Compound  Case  Functional  Remark  Result
(101)-oriented α-cristobalite SiO2 with surface concentrations of 2.4 × 10¹⁴ OSi(CH3)3/cm² and 2.4 × 10¹⁴ OH/cm²  C atom (in a molecule with no bond to the surface; bonded to 3 H and C) of intact adsorbed Si(nPr)(OMe)3, θ = 0.61 nm⁻²  r2SCAN+rVV10  one of several forms of this termination  length of the C–H bond 1.09 Å; interatomic distance between bonded C atoms 1.52 Å; z − z(top heavy atom of the adsorbate-free surface) 2.8 Å
bare β-Ga2O3(010)  C atom (bonded to 3 H and Si; C-Si 1.88 Å) of intact adsorbed SiMe2(NMe2)2, coverage 0.73 per nm²  r2SCAN+rVV10  the surface is metastable, as it has a lower form; at best metastable, as a reacted form is lower  length of the C–H bond 1.09 Å; z − z(top heavy atom of the adsorbate-free surface) 4.4 Å
bare Ta(110) surface  C atom (in CH3Al; bonded to 3 H and Al) of the adsorbed product of the step AlMe2* → AlMe* + Me* (earlier: AlMe3 monomer dissociates at its bond to Me), θ = 0.81 nm⁻²  r2SCAN+rVV10  the product may have lower forms  length of the C–H bond 1.09 Å; length of the C–Al bond 1.96 Å; z − z(top heavy atom of the adsorbate-free surface) 4.1 Å
bare Mo(110) surface  C atom (bonded to 3 H and C; one of 3 alike) of intact adsorbed (3-aminopropyl)triethoxysilane, θ = 0.65 nm⁻²  r2SCAN+rVV10  -  length of the C–H bond 1.09 Å; interatomic distance between bonded C atoms 1.50 Å; z − z(top heavy atom of the adsorbate-free surface) 3.9 Å
ZrO2(-111) (monoclinic, hydroxylated, bridging OH at 4.5 nm⁻²)  C atom (bonded to 2 H, C and Zn, and to Zr of the surface) of intact adsorbed ZnEt2, θ = 0.75 nm⁻²  r2SCAN+rVV10  a bond of the surface opens  length of the C–H bond 1.10 Å; interatomic distance between bonded C atoms 1.53 Å; length of the C–Zn bond 2.06 Å; C–Zr bond length to the surface 2.70 Å; z − z(top heavy atom of the adsorbate-free surface) 1.4 Å
pristine (001) facet of C54-type TiSi2  C atom (bonded to H and 2 C, and to Si of the surface) of intact adsorbed RuCp2, θ = 0.64 nm⁻²  r2SCAN+rVV10  the thin slab distorts; the surface is metastable, as it has a lower form; partly dissociated, with a bond stretched by over 18%; a bond of the surface opens  length of the C–H bond 1.11 Å; length of the shortest carbon–carbon bond 1.48 Å; upper end of the C–C bond-length range 1.53 Å; C–Si bond length to the surface 1.97 Å; z − z(top heavy atom of the adsorbate-free surface) 2.0 Å
O-covered Pt(111) (0.25 ML, fcc sites, 2×2)  C atom (in C9H15Pt; bonded to 2 H and C, and to Pt of the surface) of the adsorbed product of the step Pt(MeCp)Me3 → C9H15Pt* + H* (Pt(MeCp)Me3 dissociates at a C-H bond of the ring's methyl), θ = 0.94 nm⁻²  r2SCAN+rVV10  the program warned about the relaxation's electronic state; the product may have lower forms  length of the C–H bond 1.09 Å; interatomic distance between bonded C atoms 1.46 Å; C–Pt bond length to the surface 2.08 Å; z − z(top heavy atom of the adsorbate-free surface) 1.0 Å
bare RuAl(110)  C atom (bonded to H and 2 C, and to Ru of the surface; one of 4 alike) of intact adsorbed MgCp2, coverage 1.00 per nm²  r2SCAN+rVV10  partly dissociated, with a bond stretched by over 18%; at best metastable, as a reacted form is lower  length of the C–H bond 1.11 Å; length of the shortest carbon–carbon bond 1.40 Å; upper end of the C–C bond-length range 1.44 Å; C–Ru bond length to the surface 2.42 Å; z − z(top heavy atom of the adsorbate-free surface) 2.4 Å